First-principles data

hexagonal FeSi₂ (P6/mmm) by HISS => D(E) averaged from about 0.2 eV below to about 0.2 eV above EF 0.250 states/eV per atom, DOS spin polarization near EF -6.99 %, maximum site-projected spin moment 3.238 μB, energy per atom referenced to the Cmce structure 292.3 meV/atom
CoNi5Al2 (I4/mmm), on the lattice of Ni5PtAl2 by r2SCAN meta-GGA => D(E) averaged from about 0.2 eV below to about 0.2 eV above EF 0.675 states/eV per atom, DOS spin polarization near EF -68.30 %, maximum site-projected spin moment 1.740 μB
orthorhombic Rh₃NiAl₆ (Amm2) by r2SCAN meta-GGA => D(E) averaged from about 0.2 eV below to about 0.2 eV above EF 0.437 states/eV per atom
trigonal IrPt₄Ag₃ (P3m1) by DFT (PBEsol) => D(E) averaged from about 0.2 eV below to about 0.2 eV above EF 1.219 states/eV per atom, DOS spin polarization near EF 0.96 %
SnGeSi4C4 (Cm), -3.6% biaxial strain in the (010) plane, other dimensions held by r2SCAN meta-GGA => D(E) averaged from about 0.2 eV below to about 0.2 eV above EF 0.063 states/eV per atom, average in-plane stress (tensile positive) -18.05 GPa
tetragonal W₅Ta (P4/mmm) by HSE06 hybrid DFT => D(E) averaged from about 0.2 eV below to about 0.2 eV above EF 0.249 states/eV per atom
tetragonal UNiP₂ (P4/nmm), (001) biaxial strain, ε = +1.5% by r2SCAN meta-GGA => D(E) averaged from about 0.2 eV below to about 0.2 eV above EF 0.683 states/eV per atom, DOS spin polarization near EF 64.01 %, maximum site-projected spin moment 1.686 μB
cubic InS (Pm-3m) by MS0 => D(E) averaged from about 0.2 eV below to about 0.2 eV above EF 0.232 states/eV per atom, Fermi velocity averaged over the Fermi surface 11.38 10⁵ m/s
TaC2 (P6/mmm) by HSE06 hybrid DFT => D(E) averaged from about 0.2 eV below to about 0.2 eV above EF 0.364 states/eV per atom, Fermi velocity averaged over the Fermi surface 9.581 10⁵ m/s
tetragonal SrPdZnAs₂ (I-4m2) by DFT-LDA => D(E) averaged from about 0.2 eV below to about 0.2 eV above EF 0.454 states/eV per atom
FeCo3N (Pm-3m), +1.2% uniaxial strain along [110] by DFT (PBEsol) => D(E) averaged from about 0.2 eV below to about 0.2 eV above EF 0.807 states/eV per atom, DOS spin polarization near EF -68.74 %, maximum site-projected spin moment 3.039 μB, magnetocrystalline anisotropy energy (positive for an easy axis) 0.005 meV/atom, MAE per unit volume (positive for easy-axis anisotropy) 0.077 MJ/m³, orbital magnetic moment of the most magnetic element 0.079 μB
hexagonal MnFe₃ (P-6m2) by r2SCAN meta-GGA => D(E) averaged from about 0.2 eV below to about 0.2 eV above EF 1.164 states/eV per atom, Fermi velocity averaged over the Fermi surface 3.250 10⁵ m/s
HfMoO5 (Amm2), at 2 GPa by r2SCAN meta-GGA (remark: doubtful: the average over energy may be far from the value at the Fermi level itself, and can even change the other way) => D(E) averaged from about 0.2 eV below to about 0.2 eV above EF 0.341 states/eV per atom
rhombohedral SnSi₈C (R3m), under an applied pressure of 3 GPa by DFT-LDA (remark: doubtful) => D(E) averaged from about 0.2 eV below to about 0.2 eV above EF 0.140 states/eV per atom
hexagonal NbSe (P-6m2), in the unit cell of NbS by optB86b-vdW => D(E) averaged from about 0.2 eV below to about 0.2 eV above EF 0.557 states/eV per atom, Fermi velocity averaged over the Fermi surface 5.755 10⁵ m/s
hexagonal CrS (P6₃/mmc), +2.4% biaxial (0001) strain at constant perpendicular cell length by HSE06 hybrid DFT => D(E) averaged from about 0.2 eV below to about 0.2 eV above EF 0.565 states/eV per atom, maximum site-projected spin moment 3.187 μB [measured: unstrained CrS (C2/c): ordered moment 3.4 μB (for Cr, 77 K)]
C15 ScCo₂ by PBEsol+SOC => D(E) averaged from about 0.2 eV below to about 0.2 eV above EF 1.302 states/eV per atom, maximum site-projected spin moment 0.779 μB, maximum absolute site-resolved orbital moment m_orb 0.051 μB
orthorhombic Rb₂WClI₂Br₃ (Fmm2) by DFT (PBEsol) => D(E) averaged from about 0.2 eV below to about 0.2 eV above EF 1.101 states/eV per atom
TaGeW2Si2 (Amm2), at 10 GPa by HSEsol => D(E) averaged from about 0.2 eV below to about 0.2 eV above EF 0.432 states/eV per atom
beta-MnB, +1.5% biaxial (010) strain at constant perpendicular cell length by DFT-LDA => D(E) averaged from about 0.2 eV below to about 0.2 eV above EF 0.715 states/eV per atom, DOS spin polarization near EF 37.96 %, maximum site-projected spin moment 1.826 μB
Zr2O (P-3m1) by WC => D(E) averaged from about 0.2 eV below to about 0.2 eV above EF 0.333 states/eV per atom, Fermi velocity averaged over the Fermi surface 4.774 10⁵ m/s
monoclinic ScHfZr₂N₄ (P2/m) by HSE06 hybrid DFT => D(E) averaged from about 0.2 eV below to about 0.2 eV above EF 0.235 states/eV per atom
tetragonal Al₂GeO₂ (I4/mmm), in the unit cell of Sc₂GeO₂ by AM05 => D(E) averaged from about 0.2 eV below to about 0.2 eV above EF 0.320 states/eV per atom
monoclinic Rh₃VAs₄ (Pm) by DFT (PBEsol) (remark: doubtful: two programs disagree under PBEsol) => D(E) averaged from about 0.2 eV below to about 0.2 eV above EF 0.631 states/eV per atom